{"compound": "CsSr2Pb3F11", "space_group": "Cm", "method": "r²SCAN", "formation enthalpy [eV atom⁻¹]": -3.16}
{"compound": "orthorhombic CuSe3Br", "space_group": "Pmna", "method": "HSE06+D3", "formation enthalpy [eV atom⁻¹]": -0.19}
{"compound": "tetragonal cesium zinc chloride (Cs3ZnCl5)", "space_group": "I4/mcm", "method": "r2SCAN+rVV10", "formation enthalpy [eV atom⁻¹]": -2.11}
{"compound": "SrCu2Se2", "space_group": "Pnma", "method": "r²SCAN", "formation enthalpy [eV atom⁻¹]": -1.01}
{"compound": "Ba2Ge2H", "space_group": "Pmmn", "method": "r2SCAN+rVV10", "formation enthalpy [eV atom⁻¹]": -0.64}
{"compound": "InTiSBr5", "space_group": "P-1", "method": "r2SCAN+rVV10", "formation enthalpy [eV atom⁻¹]": -1.19}
{"compound": "trigonal lanthanum copper sulfide (La4Cu2S3)", "space_group": "P-3m1", "method": "PBE", "formation enthalpy [eV atom⁻¹]": -1.49}
{"compound": "rhombohedral Ti4CH3", "space_group": "R-3m", "method": "r2SCAN+rVV10", "formation enthalpy [eV atom⁻¹]": -0.58}